r2SCAN meta-GGA gives neutral $\mathrm{V_{N}}$ in Hf$_{2}$GeN in P6$_{3}$/mmc (N-rich) a ΔE$_{f}$ of 3.72 eV.